First-principles data

| formula | symmetry | functional | formation energy [eV per atom] | expt. |
|---|---|---|---|---|
| Sr₂Ca₄In₃N₃ (strontium calcium indium nitride) | #63 | r²SCAN+rVV10 | -0.82 | - |
| Sr(N₃)₂ | #139 | r2SCAN meta-GGA | -0.18 | Sr(N3)2 (Fddd): formation enthalpy 8.8 kJ/mol (298 K) |
| SrCuSF | #129 | r2SCAN meta-GGA | -2.31 | - |
| RbTlSb₂Te₄ | #10 | r²SCAN+rVV10 | -0.42 | - |
| intermetallic Rh₂Pd₂Be₃Al | #123 | DFT (PBEsol) | -0.77 | - |
| ScGaO3 | P63/mmc | r2SCAN meta-GGA | -2.96 | - |
| LiBiSe₂ (lithium bismuth selenide) | #156 | r2SCAN meta-GGA | -0.81 | - |
| SmCuZnAs₂ (samarium copper zinc arsenide) | #156 | r2SCAN meta-GGA | -0.82 | - |
| TiMoSi₄ (titanium molybdenum silicide) | #22 | r2SCAN meta-GGA | -0.47 | - |
| PdSeS | #156 | r²SCAN+rVV10 | -0.28 | - |
| CeNiBN | P4/nmm | r2SCAN meta-GGA | -1.11 | - |
| NaYPt₂As₂ (sodium yttrium platinum arsenide) | #194 | r2SCAN meta-GGA | -0.95 | - |